First-principles data

Formula, Case, Method, Remark, Result
α-cristobalite SiO2(101) with 4.9 single silanols per nm², "O atom (in C4H12NO3Si; bonded to 2 O) of the adsorbed product of the step O-SiMe2(NMe2)* + O3 → O-SiMe(NMe2)(OOOMe)* (earlier: SiMe2(NMe2)2 binds at O-H and loses NMe2 as HNMe2), coverage 0.61 per nm²", HSE06 ΔSCF on r2SCAN+rVV10 geometries, "its lab check passed, but had no case like this; the product may have lower forms; less sure, as electrons probably drifted into a level that the hole pulls down", "O 1s BE (vs. E_vac of the adsorbate-free surface, one-point calibration to experiment) 540.26 eV; oxygen 1s core-electron binding energy shift (ΔCEBE) from the same level in the substrate 2.31 eV"
"aminated monoclinic HfO2(001), with 3.8 bridging NH2 and 3.8 bridging OH per nm²", "O atom (bonded to C, and to Hf of the surface; accepting an H bond from O) of intact adsorbed hexafluoroacetylacetone (enol), coverage 0.95 per nm²", r2SCAN ΔSCF on r2SCAN+rVV10 geometries, "its lab check passed, but had no case like this; the surface is metastable, as it has a lower form; at best metastable, as a reacted form is lower; a bond of the surface opens", "O 1s BE (vs. E_vac of the adsorbate-free surface, one-point calibration to experiment) 535.41 eV; oxygen 1s core-electron binding energy shift (ΔCEBE) from the same level in the substrate 0.70 eV; initial-state contribution to the O 1s core-level shift relative to the substrate peak -0.18 eV; screening component of the substrate-referenced oxygen 1s binding-energy shift 0.88 eV"